a bilayer with InOBr on top of ZrNBr was studied in HSE06 with r2SCAN's spin-orbit shift, where its theoretical energy gap of ZrNBr equals 2.58 eV and its theoretical energy gap of InOBr equals 3.65 eV. Within r2SCAN+rVV10, hexagonal NbN(101̄2)/Ba₃In₂O₆(001), coincidence cell 2 is found to have a shortest interatomic distance across the interface of 1.96 angstrom and an interface dipole potential step ΔV of 1.73 eV. Within r2SCAN+rVV10, monolayer TiS3 on VS2 is found to have a work of adhesion W_adh for rigid separation of 0.309 J/m2, a monolayer–substrate separation of 3.29 angstrom, a WF of the contact of 5.67 eV and a shift of the vacuum level caused by the 2D overlayer of -0.139 eV. Al(111)/MgSiAs₂(100), coincidence cell 4 was studied in r2SCAN+rVV10 (remark: this method failed a lab check: work of separation), where its separation work equals 1.14 J/m2.